Calculated properties

Calculations on Mg2NbPd3 [P4/mmm] (+2% biaxial strain in the (100) plane, other dimensions held) with N12 (remark: doubtful) yield a strain energy Es of 10.24 meV/atom.

With GFN1-xTB (tight binding), we obtain for AgCl3 [R-3m] a mean atomic volume of 26 Å3/atom.

Calculations on LaPt2Si2 [I4/mmm] with HSE06 yield a mean atomic volume of 18 Å3/atom.

Calculations on Sr2TlInCl6 [R3] with PBEsol yield a mean atomic volume of 33 Å3/atom.

With PBEsol, we obtain for TiNb2Ir9 [P-3m1] an isotropic aggregate VP of 5.804 km/s, an isotropic aggregate VS of 3.405 km/s and a Debye temperature from elastic wave velocities of 461.4 K.

Calculations on PtAl4Sn [P4/mmm] (on the lattice of PtAl4Ge) with PBEsol yield a bulk resistivity × MFP, c direction of 22.08 10⁻¹⁶ Ω m².

With r²SCAN, we obtain for YLuZnIn [I4/mmm] a density of 7.826 g/cm3, an average nearest-neighbor distance of 3.079 Å, a lattice parameter a of 5.080 Å, a cell length c of 14.60 Å, an average distance from Y to its 14 nearest neighbors of 3.343 Å and an average distance from Lu to its 14 nearest neighbors of 3.330 Å.

Calculations on Fe5Ni [P4/mmm] with r²SCAN (remark: not the ground state) yield a frequency of the lowest Γ-point optical mode (negative values denote imaginary frequencies) of 77.74 1/cm.

Calculations on MgHfPt2 [Fm-3m] with PET-OMAD-S (machine-learned potential) yield a mean atomic volume of 17 Å3/atom.

With LDA, we obtain for Zn2Sn2Sb3P [C2] a maximum phonon frequency at Γ (simulation cell) of 331.1 1/cm and an enthalpy of mixing ΔH_mix from the I-42d end members ZnSnP2 and ZnSnSb2 of 19.35 meV/atom.

With r²SCAN, we obtain for ScAl3N4 [Amm2] (-2.4% uniaxial strain along [010]) a mean atomic volume of 11 Å3/atom.

Calculations on ZnAlBTe4 [I-4] with SevenNet-0 (machine-learned potential) (remark: without LO-TO splitting) yield a highest Γ-point phonon frequency of 491 1/cm.